Computed values

HSE06 run on monoclinic hafnium oxide [P2₁/c], substitutional Y on the Hf site paired with an interstitial Li atom, charge +1, spin 1/2, about C1 symmetry, nucleus: Hf with 7 O at 2.04 to 2.20 Å, 2.1 Å from the atom with the most spin (remark: a lower, rearranged state exists; the isotropic part lacks core polarization) finished: isotropic ¹⁷⁷Hf hyperfine coupling a = -20.7 MHz, axial ¹⁷⁷Hf hyperfine coupling b (A∥ = a + 2b) = -0.76 MHz